First-principles data

According to r2SCAN, a Ge substitutional on Al in HAlSO₅ in C2/c (1 out of 4) has a calculated widest gap near the Fermi level of 3.166 eV and a calculated gap between filled and empty levels of 0.559 eV.
At the HSE06 level, a N substitutional on O (site 3 of 3) in yttrium vanadium oxide (Y₂V₂O₇) in C2/m (1 out of 21) (remark: doubtful) shows a calculated widest gap near the Fermi level of 1.411 eV.
At the PBEsol level, a neutral Mg antisite on the Cu site (site 3 of 3) in intermetallic Mg₄RhCu₃ in P4/mmm (32-atom supercell, referenced to the pure elements) shows a formation energy of 0.60 eV.
According to PBEsol, a neutral vacancy on the Au sublattice in intermetallic MgScAu₂ in P6₃/mmc (32-atom supercell, referenced to the pure elements) has a formation energy of 1.65 eV.
According to r2SCAN+D3(BJ), a F substitutional on O in Ti₃SiO in Cmcm (1 out of 6) has a density of states within about 0.4 eV of the Fermi level of 0.478 states/eV per atom.
At the HSE06 level, Ir substituting for Si in beta-Sr2SiO4 in P21/c (1 in 4) shows a calculated widest gap near the Fermi level of 2.430 eV, a calculated gap between filled and empty levels of 2.430 eV and a net spin moment of the cell of 3 μB.
At the PBEsol level, N substituting for S (next to 1 Ga and 3 Rh) in Rh5GaS8 in F222 (1 in 16) shows a substitution energy of 2.25 eV.
At the sX-LDA level, a neutral Ge antisite on the Sn site (site 2 of 2) in SnGeTe₂ in Pm (supercell size: 32 atoms) shows a calculated widest gap near the Fermi level of 0.317 eV and a calculated gap between filled and empty levels of 0.317 eV.
According to r2SCAN+rVV10, a neutral vacancy on the Ir sublattice in HfTiIr₂Co₂Zn₂ in P4̄m2 (supercell size: 32 atoms) has a density of states within about 0.4 eV of the Fermi level of 0.343 states/eV per atom.
At the PET-MAD-S 1.6 (machine-learned potential) level, the (11-20) surface of Ta3MoGa2C2 in P3m1 (4.6 Å film) shows a surface energy of 2.68 J/m².
At the PET-OMat-S (machine-learned potential) level, TiSi (titanium monosilicide) in Cmcm shows a formation energy of -0.77 eV per atom. When TiSi (Pnma) is measured, the formation enthalpy is -39.2 kcal/mol, or -0.85 eV/atom (298 K).
At the TM level, Ti4Ag4Cu4AlGa3 in P-43m shows a calculated band gap of 0.00 eV.